DFT results

| crystal | symmetry | case | method | mean of the two principal surface stresses (tension positive) [N/m] |
|---|---|---|---|---|
| C16 NiZr2(110) surface | I4/mcm | a half layer of Zr termination above Zr | DFT-r2SCAN | 1.2 |